1. gas-phase reaction VBr → V + Br: ωB97M-V//PBE0-D3(BJ) in PySCF (remark: a ground state's spin is unsure) bond dissociation enthalpy at 298 K 363.1 kJ/mol
2. (3-aminopropyl)triethoxysilane adsorbed on β-Si3N4(0001) with 6.0 F and 6.0 NH per nm², not dissociated, surface concentration 0.67E14 cm-2: r²SCAN+rVV10 deformation energy of the surface 0.03 eV, molecular deformation energy on adsorption 0.08 eV, E_int between the deformed adsorbate and surface -1.07 eV, change in nonlocal dispersion energy on adsorption -0.61 eV
3. Cl-terminated m-HfO₂(1̄11) (9.2 Cl nm⁻²), reaction Hf(SCH3)* + 3 Cl* → Hf vacancy + HfCl3(SCH3)(g) at a top Hf atom (originally bonded to 4 O and 3 Cl), in-plane supercell area: 1.31 nm2: RPBE//r²SCAN+rVV10 (remark: not checked against measurements; includes the strain of a crowded layer; may include a rearrangement of the surface) energy to desorb the etch product -0.25 eV
4. the gas-phase dissociation MoBr(CO)2⁻ → Mo(CO)2 + Br⁻: ωB97M-V//ωB97X-D3(BJ) (remark: not checked against measurements; a ground state's spin is unsure) dissociation energy (T = 0 K) 2.90 eV
5. zinc-blende GaSb (space group F-43m), P on Ga's site, neutral: r²SCAN (remark: rough, as its electronic state depends on the k-points) off-centre shift of phosphorus relative to the lattice site 0.03 Å
6. amorphous In-Ga oxide (In:Ga = 3:1), O atom (bonded to 3 In and 1 Ga at 2.10 to 2.19 Å), defect-free, quenched sample 4: r²SCAN with semicore states (remark: such values missed their lab check; a learned potential made the glass) ¹⁷O quadrupole coupling constant (C_Q) -1.48 MHz
7. the gas-phase reaction HiPr-amd → CH3CH(CH3)NC(CH3)NC(CH3)CH3 + H2, HiPr-amd: N,N'-diisopropylacetamidine: optB88-vdW//PBE0-D3(BJ) (remark: the same calculation in ωB97M-V missed its lab check on main-group barriers) ΔH‡_298 (single step) 183.1 kJ/mol
8. amorphous Al₂O₃ film surface with an areal OH density of 7.2/nm², reaction O-H* + PH3 → O-PH2* + H2, 1.11 nm² periodic slab model: rev-vdW-DF2//r²SCAN+rVV10 (remark: r2SCAN+rVV10 missed its lab check on barriers; one patch of a glass that a learned potential made; other bonds change too; the slab has a lower form) saddle-point energy relative to the isolated reactants 1.89 eV
9. amorphous 4:2:3 indium-gallium-zinc oxide, O atom (bonded to 2 In and 2 Zn; 3.44 Å from the defect) at an O vacancy (charge 0; the missing O was bonded to 1 In, 1 Ga and 1 Zn; nearest metals In at 1.4 Å, Zn at 1.9 Å, Zn at 2.7 Å, Ga at 3.1 Å and In at 3.4 Å): r²SCAN (remark: such values missed their lab check; a learned potential made the glass) ¹⁷O quadrupole coupling constant (C_Q) 1.32 MHz, asymmetry η_Q of the quadrupole coupling tensor 0.46
10. subsurface interstitial O under the ferromagnetic Ni(111) surface, areal oxygen concentration 2.1 nm⁻², lowest-energy configuration with the atom 2.15–4.3 Å below the surface: r²SCAN+rVV10 on rescaled rev-vdW-DF2 geometries (remark: the same calculation in rev-vdW-DF2 missed its lab check on pure metals) energy change on absorbing O from H₂O(g) and releasing H₂(g) (negative if energetically favourable) 2.89 eV, energy relative to adsorbed O 3.01 eV
11. 4H-SiC (P63mc) with a substitutional Sb concentration of 1.0×10²¹/cm³ (2.08% of C lattice sites), r2SCAN cell dimensions of the dopant-free crystal, periodic neutral dopants, h site 4-fold coordinated by Si, local point group 3m, spin-orbit effects excluded: TASK on r²SCAN geometries (remark: the same calculation in HSE06 missed its lab check; another form is close in energy, and other methods may prefer it) electron optical mass (pristine host, rigid-band model, same carrier concentration) 0.416 m_0, unscreened plasma frequency ħω_p (rigid-band model of the undoped host, same electron density) 1.83 eV
12. e + BH(NH₂) → H + B(NH₂)+ + 2e (dissociative ionization, gas phase): ωB97M-V//ωB97X-D3(BJ) (remark: not checked against measurements) reaction threshold energy from thermochemistry at 0 K 11.89 eV
13. wz-ZnO with a cation-site Cd concentration of 25%, zero stress, one Zn₃₆Cd₁₂O₄₈ special quasirandom structure (SQS): r²SCAN+rVV10 (remark: not checked against measurements) thickness coupling coefficient kt² 10.9 %
14. bare W(110) slab, reaction Hf(NEtMe)4 → C12H31HfN4* + H* (by C-H scission; Hf(NEtMe)4 = tetrakis(ethylmethylamido)hafnium) at a full inhibitor layer of ethanol (bound by EtOH → C2H5O* + ½ H2; 6.7 per nm²), 1.48 nm² periodic slab model: r²SCAN+rVV10 (remark: an unconfirmed saddle; the inhibitors move aside, over an unknown barrier) QTAIM charge of the reacting C atom at the transition state -0.27 e, QTAIM charge of the reacting H atom at the transition state -0.22 e
15. RuAl (space group Pm3̄m), suspended 0.95 nm diameter [100]-oriented nanowire, modeled as a periodic Al₈Ru₈ cell of 16 atoms: r²SCAN (remark: this method missed its lab check on elements' work functions; magnetic here, unlike the bulk, perhaps spuriously) electron work function 4.32 eV
16. column-ordered Y-substituted AlN (8.33% of cations, whole columns along c) in the layered hexagonal structure with the buckling fixed at zero, Al₄₄Y₄N₄₈ cell at its equilibrium lattice parameters: r²SCAN+rVV10 (remark: not checked against measurements) a-axis length 3.330 Å, c lattice parameter 4.314 Å
17. amorphous SiO₂ film surface with an areal OH density of 4.1/nm², WCl5 adsorbed on a full inhibitor layer of acetic acid (bound by AcOH + OH* → C2H3O2* + H2O; 3.4 per nm²), less one molecule per cell,, 1.45 nm² periodic slab model: transition-state theory on r²SCAN+rVV10 (remark: not checked against measurements; one patch of a glass that a learned potential made; the slab has a lower form; with estimated vibrations) Arrhenius activation energy for molecular desorption (400 °C) 1.28 eV, log10(ν_des / s⁻¹) for desorption of the intact molecule at 400 °C 17.9, lg(k_des/s⁻¹), molecular desorption, T = 250 °C 5.5, lg(k_des/s⁻¹), molecular desorption, T = 400 °C 8.3, lg(k_des/s⁻¹), molecular desorption, T = 550 °C 10.0
18. interstitial N at the coincidence interface of tetragonal MoSi2(110) with N-terminated TiN(111), 1 solute per 0.71 nm², 4:9 surface unit cell match, twist angle 0.1°, TiN strain 0.9% and 0.6%: r²SCAN (remark: this method missed its lab check; an idealized interface, with no sites tried inside the TiN; the fracture surfaces are metastable) Rice-Wang change in work of separation per solute atom, solute on the MoSi₂ fracture surface (negative if embrittling) -0.98 eV, change in ideal work of separation per unit area on solute segregation, solute remaining on the MoSi₂ surface -0.22 J/m^2
19. AlN (space group P6₃mc), wurtzite phase, strained uniaxially along the (112̄0) normal, zero transverse strain: r²SCAN (remark: not checked against measurements; in r2SCAN an instability sets in before the peak) ideal strength with lateral strains fixed at zero (first peak in true stress) 51.7 GPa, engineering strain corresponding to the ideal tensile strength 27 %, ideal strength divided by the uniaxial-strain modulus 0.126
20. oxygen vacancy (V_O) in amorphous indium gallium oxide with In:Ga = 1:1, site mean, E_F set to the CBM, μ = ½E(O₂): HSE06 (relaxed in HSE06) (remark: a learned potential made the glass; not checked against measurements) energy required to form the defect in charge state +2 3.11 eV
21. MeOH adsorbed on GaN(0001), with NH2 on three in four of the top Ga atoms and NH3 on the rest, coverage 0.95 per nm², intact: r²SCAN+rVV10 (remark: the slab has an unscreened polarization field) minimum H-bond length, adsorbate O-H···N (H···acceptor distance) 1.85 Å, maximum adsorption-induced O–H bond length change 0.025 Å, maximum adsorption-induced C–H bond length change 0.003 Å, maximum adsorption-induced C–O bond length change -0.003 Å
22. amorphous Ga₂O₃, Ga atom (bonded to 5 O; 3.90 Å from the defect) at an O vacancy (charge 0; the missing O was bonded to 2 Ga; nearest metals Ga at 1.3 Å, Ga at 1.6 Å, Ga at 3.0 Å, Ga at 3.5 Å and Ga at 3.7 Å): HSE06 on r²SCAN geometries (remark: such values missed their lab check; a learned potential made the glass; includes a lasting rearrangement of the glass) ⁷¹Ga QCC (C_Q) -19.5 MHz
23. gas-phase reaction Hf(NMe2)3(NiPr2) → Hf(NHiPr)(NMe2)3 + propene: PBE0-D3(BJ) absolute value of the TS imaginary frequency 717 cm-1, internuclear distance of the partially broken C-H bond in the activated complex 1.739 Å, internuclear distance of the partially broken N-C bond in the activated complex 1.548 Å, R_TS(N-H) for bond formation 1.130 Å
24. missing oxygen atom in a low-density amorphous InGaZnO₄ network of 5.53 g/cm³, model 4 (168 atoms/cell): HSE06 (remark: a learned potential made the glass; not checked against measurements; corrected for the glass's own relaxation) long-range E_m from the lowest-energy site in the +2 charge state 1.21 eV